When substitutional vanadium on the Ge site in rutile GeO2 (charge -1, spin 1, about D2h symmetry, nucleus: V with 6 O at 1.97 Å, part of the defect and with the most spin) is calculated with HSE06 (remark: transition-metal guests' couplings missed their lab check; the orbital term is left out, and may be large), the smallest-magnitude principal value of the ⁵¹V hyperfine tensor is -51.8 MHz, the principal ⁵¹V hyperfine coupling constant of intermediate magnitude is -149 MHz, the A(⁵¹V) principal value (largest in magnitude) is -167 MHz and the core spin-polarization contribution to A_iso(⁵¹V) is -236 MHz.